r2SCAN predicts that the (0001) surface of LiHf2ZrS6 in P-31m has a work function of 3.6 eV.
r2SCAN+rVV10 gives Cs12HfSiTe2F16(0001) surface in R-3m (remark: about 0.9 eV less on a face of like energy; the crystal distorts in a learned potential) a semilocal ionisation energy of 3.64 eV and a semilocal electron affinity of 0.93 eV.
r2SCAN+rVV10 gives Ti3O4(110) surface in Pm-3m a work function of 2.5 eV.
HSE06+D3 gives Rb2Cu2TeS in Pmma a volume of 24 Å³/atom.
r2SCAN predicts that the (01-12) surface of Ba2NdSbO6 in R-3 (remark: 4f levels left out) has a semilocal ionisation energy of 4.84 eV and a semilocal electron affinity of 0.04 eV.
optB86b-vdW predicts that CsTiTa4Ru4Rh2Sb6 in P-3m1 has a volume of 22 Å³/atom.
r2SCAN predicts that Ru3IrSi4 in Im-3m has a theoretical band gap of 0.0 eV.
r2SCAN predicts that Mg2Ti3Ga2C2 in P-3m1 has a formation energy of -0.6 eV/atom.